DFT results

| Crystal | Symmetry | Case | Theory | Remark | Computed E$_g$ [eV] |
|---|---|---|---|---|---|
| Ba$_2$ScBiO$_6$ | P4/mmm | P4/mmm chemical order, 33% hetero-pairs | hybrid DFT (HSE06) | doubtful | 0.37 |